Simulation summary

Within r2SCAN, CaInLi₂ (#225) is found to have a density of electronic states at ε_F of 0.65 per eV per atom.
Within r2SCAN+rVV10, Cl₄Np (#12) is found to have a m*_e (∥ layers) of 6.5 m_0, an electron density-of-states effective mass of 5.8 m_0, a N_C (300 K) of 3.5e+20 per cm³, a ΔE to next CB (same spin) of 0.04 eV, an energy distance to the bottom of the conduction band of opposite spin of 0.88 eV and an effective mass (holes) of 6.6 m_0.
Cs2LiAlBr6 (Fm-3m) was studied in HSE06, where its calculated minimum direct energy gap equals 3.60 eV, its calculated E_g (with SOC) equals 3.48 eV and its calculated lowest direct energy gap with spin–orbit effects equals 3.48 eV.
Within r2SCAN, Cu₇Hf₂ (#12) is found to have a Hf-5d N(E_F) per eV per Hf atom of 1.17 and a Cu-3d N(E_F) per eV per Cu atom of 0.14.